Calculated properties

hydroxyl-terminated MgO(111) with 13.1 bridging OH groups per square nanometer, Ga atom (bonded to 3 C, and to O of the surface) of intact adsorbed GaMe3, surface coverage 1.09 nm⁻² | PBEsol ΔSCF on r2SCAN+rVV10 geometries (remark: its lab check passed, but had no case like this; its calibration, in a metal, may not carry over) | Ga 2p3/2 core-level binding energy (CLBE, from the surface's pre-adsorption vacuum level, aligned to one measured peak) 1119.53 eV
Ru(0001), with a full layer of H in fcc hollows, Cl atom (bonded to Al; one of 2 alike) of intact adsorbed AlMeCl2, coverage 0.99 per nm² | r2SCAN ΔSCF on r2SCAN+rVV10 geometries (remark: not checked against measurements) | core-level Cl 2p3/2 binding-energy shift (relative to Cl bonded to Al in gaseous AlMeCl2, after adding the adsorbate-free surface's work function) -2.89 eV | initial-state part of the Cl 2p3/2 shift (relative to Cl bonded to Al in gaseous AlMeCl2, after adding the adsorbate-free surface's work function) -0.90 eV | final-state (screening) part of the Cl 2p3/2 shift (relative to Cl bonded to Al in gaseous AlMeCl2, after adding the adsorbate-free surface's work function) -1.99 eV
boron nitride (space group F-43m, No. 216), boron-on-nitrogen antisite defect (BN), net spin moment: 1 μB for charge -1, 0 μB for charge -2 | HISS (remark: such values missed their lab check) | PL FWHM (0 K, electron capture, initial charge -1) 0.78 eV | full width at half maximum of the emission band at 0 K for hole capture at charge -2 0.77 eV
Ge-Ge bond cleavage in GeH2(GeH3)-GeH3 (a cluster model of germanium) by HF2⁻ in aqueous solution, 1 further explicit water, etchant at 1 mol/L, direct path with no adduct | PBE0-D3(BJ)/SMD//B3LYP-D4 (remark: this method missed its lab check; with so few waters the separated reactants lie too high, so the etchant seems too reactive) | Gibbs energy change ΔG for forming the prereaction complex from the separated reactants at 25 °C 32.0 kJ mol⁻¹ | Gibbs energy of the transition state relative to the separated reactants (2 Ge-F bonds form, Ge-Ge breaks and H transfer, 25 °C) 151.4 kJ/mol | G_rel of the product complex (25 °C, reference: infinitely separated reactants) 58.4 kJ mol⁻¹
diffusion of O toward the bulk at the Ni/Si-terminated NiSi(010) surface, lattice parameters ordered b < a < c, 1.7 atoms nm⁻² O, O moving from its lowest-energy site at 0–2.15 Å depth to its lowest-energy site at 2.15–4.3 Å depth | BEEF-vdW on rescaled rev-vdW-DF2 geometries (remark: not checked against measurements; the saddle leads to a state with a displaced host atom) | energy barrier for the entire pathway, neglecting zero-point vibrational energy 0.66 eV
niobium nitride (space group P-6m2, No. 187), substitutional tantalum on the niobium site (TaNb), chemical-potential range limited by precipitation of the pure elements or by vacancies forming spontaneously, without other compounds as competing phases | r2SCAN (remark: not checked against measurements) | heat of solution of bulk tantalum at the Nb-rich limit -0.02 eV | heat of solution of bulk tantalum at the N-rich limit -2.67 eV
bixbyite In2O3 (space group Ia-3), interstitial P, charge +5, no free-carrier scattering, 1e20 defects/cm³, 300 K, relaxation-time approximation | r2SCAN + T-matrix and Boltzmann transport (remark: this method missed its lab check on dopants that give free carriers; the defect's scattering is probably a little low; rough, as an atom is too loosely held to be harmonic) | frequency below which phonons contribute 50% of κL 1.2 THz | phonon mean free path (MFP) at which cumulative κ reaches 50% of the total 29 nm
interstitially incorporated Zr in amorphous Mo2C, relaxation started from the biggest holes in the network, averaged over sites | r2SCAN (remark: this method missed its lab check; a learned potential made the glass; other atoms move most in some hops; single hops understate the barrier to diffusion) | migration barrier of the lowest-energy single hop, relative to its starting site 3.52 eV | insertion energy at the transition state of the easiest hop, with respect to bulk Zr 3.61 eV
α-cristobalite SiO2(101) with 4.9 single silanols per nm², band of the C-H stretch of CH bonded to two C and Hf (10 modes per cell) at the reacting site after the step O-H* + HfCp2Me2 → O-Hf(C5H5)2Me* + CH4, 1.6 nm² cell | PBEsol (remark: such values missed their lab check in r2SCAN+rVV10; the product may have lower forms) | intensity-weighted mean harmonic frequency 3157 1/cm
solid Y(C14H26NO2)3 (C14H26NO2 has SMILES COCCN=C(C=C([O-])C(C)(C)C)C(C)(C)C), molecular crystal, space group P21/c, 4 formula units per primitive cell, hypothetical packing copied from the Er analogue | PBE0-D4//rev-vdW-DF2 (remark: the same calculation in rev-vdW-DF2 missed its lab check on differences between like compounds) | electronic sublimation energy (no vibrational corrections) 151.1 kJ mol⁻¹ | approximate solid-to-gas enthalpy change at 298 K (static energy change − 2RT) 146.1 kJ mol⁻¹ | D4 contribution to ΔE_sub (static) 187.0 kJ mol⁻¹
elementary reaction CH3C(CH3)CH3* → CH3C(CH2)CH3* + H* on Si-terminated WSi2(112) (tetragonal phase) at a preadsorbed Si coverage of 14.5 nm⁻², supercell area of 1.24 nm² | optB88-vdW//rev-vdW-DF2 (remark: the same calculation in rev-vdW-DF2 missed its lab check on clean surfaces' barriers; the surface itself rearranges; an adsorbed state may be short-lived; the layer rearranges into a lower form than its reference; the search may have missed a lower arrangement of the layer) | reverse barrier referenced to the products adsorbed separately 2.67 eV
the gas-phase ion-pair formation e⁻ + NbCl5(C2H4) → NbCl4(C2H4)⁺ + Cl⁻ + e⁻ | r2SCAN-D4//ωB97X-D3(BJ) (remark: not checked against measurements) | thermochemical onset at 0 K 6.91 eV
hafnium oxide (space group Pca2_1, No. 29), vacancy on the hafnium sublattice complexed with hydrogen at an interstitial site (V_Hf–H_i), charge -1, C1 symmetry, local vibrational mode: the 2nd highest of 3, a bend or wag of H across its bond to O | r2SCAN | ω_harm 1032 1/cm | harmonic wavenumber after ¹⁶O → ¹⁸O isotopic substitution of one oxygen atom 0.98 Å from the defect's hydrogen 1029 1/cm
the reaction N2H4* → NH2NH* + H* on Rh(100) | optB88-vdW//rev-vdW-DF2 (remark: the same calculation in rev-vdW-DF2 missed its lab check) | Ea from the adsorbed reactant 0.82 eV | Ea,app (from the gas-phase reactant) -0.83 eV
zinc-blende InP (space group F-43m), interstitial Au, charge +1 | HSE06 (remark: rough, as an atom is too loosely held to be harmonic) | longitudinal force constant ΦL(Au–P) for the 3 P atoms nearest to Au 3.4 eV/Å² | longitudinal force constant ΦL(Au–In) for the 3 In atoms nearest to Au 3.8 eV/Å²
amorphous In-Ga-Zn oxide (In:Ga:Zn = 2:1:2), H atom (neighbours Ga at 1.61 Å (which has 3 O), Zn at 1.86 Å (4 O); nearest O at 2.78 and 2.83 Å) at an O vacancy holding one H (charge +1; as H on metal; the missing O was bonded to 2 Ga and 1 Zn; nearest metals Ga at 1.7 Å, Zn at 2.1 Å, Ga at 2.8 Å, Zn at 2.9 Å and In at 3.4 Å) | HSE06 on r2SCAN geometries (remark: such values missed their lab check, which had only other elements; a learned potential made the glass; includes a lasting rearrangement of the glass) | ²H quadrupole coupling C_Q (eQV_zz/h) 0.079 MHz | η (EFG) 0.13